DFT results

Calculations on Co₈Ta₂TiW (No. 115) with AM05 (remark: doubtful: the result may owe much to the strain of another method's geometry) yield a R(589 nm) of 60.54 %, a n(589 nm) of 2.964, an absorption index k at 589 nm of 3.786, a n(193 nm) of 1.016 and an absorption index k at 193 nm of 2.467.

Calculations on AuMn₂RuSb₂ (No. 115) (+3% [110] uniaxial strain) with r²SCAN yield a calculated energy gap of 0.00 eV.

With GGA-PBEsol, we obtain for CuP₂Si (No. 46) a ΔE_f of -0.14 eV atom⁻¹.

Calculations on Mo₂Nb₃W₃ (No. 35) with DFT-LDA yield a cell volume per atom of 15.9 A^3/atom.

Calculations on Au₇Mo (No. 187) with r²SCAN yield an electronic DOS in a window of about ±0.2 eV centered on the Fermi energy of 0.579 states/eV per atom, a Voigt–Reuss–Hill shear modulus of 34.19 GPa, a Young's modulus (Voigt–Reuss–Hill average) of 95.95 GPa, a second-order elastic constant C11 of 200.6 GPa, a second-order elastic constant C12 of 150.8 GPa and a second-order elastic constant C13 of 132.9 GPa.

Calculations on AsFNbO₇Ta (No. 38) with HSE yield a calculated energy gap of 1.46 eV.

With GGA-PBEsol, we obtain for SnGe4SiN8 (Pm) (+5.4% shear strain between [100] and [010]) an electron effective mass of 0.26 m0.

With HSE, we obtain for BiLi₉Sb₂ (No. 71) ((001) biaxial strain, ε = -0.75%) a calculated energy gap of 1.01 eV.

Calculations on CdCr₂O₆Sn (No. 146) with GGA-PBEsol (remark: doubtful) yield a directionally averaged hole effective mass (harmonic mean) of 3.047 m0.

Calculations on Ba₃S₄Zn (No. 167) with MACE-MPA-0 (machine-learned potential) yield a softest optical mode frequency at q = 0 (negative if unstable) of 55.63 cm^-1.

With SevenNet-0 (machine-learned potential), we obtain for Co₂Ga₃ (No. 164) a ΔE_f of -0.31 eV atom⁻¹.

With HSE, we obtain for SiGe (P3m1) a calculated minimum direct band gap of 1.491 eV.

With r²SCAN, we obtain for BiGa₂Mg₅ (No. 139) ((001) biaxial strain, ε = +0.8%) an electronic DOS in a window of about ±0.2 eV centered on the Fermi energy of 0.372 states/eV per atom, an energy relative to the unstrained structure of 0.647 meV per atom and a mean in-plane stress σ_∥ (positive = tensile) of 0.633 GPa.

Calculations on B₄Hf₃ (No. 71) (external pressure of 15 GPa) with r²SCAN yield an electronic DOS in a window of about ±0.2 eV centered on the Fermi energy of 0.331 states/eV per atom.

Calculations on Al₂Pu (No. 191) with rMS-RPBEl (remark: not the ground state) yield an electronic DOS in a window of about ±0.2 eV centered on the Fermi energy of 1.482 states/eV per atom, a mean carrier speed at the Fermi energy of 1.955 10⁵ m/s, a DOS spin polarization near E_F of 57.83 % and a maximum local spin moment of 5.274 μ_B.

With GGA-PBEsol, we obtain for ordered Hf₁.₅Ti₀.₅Fe (No. 38) a cell volume per atom of 16.3 A^3/atom.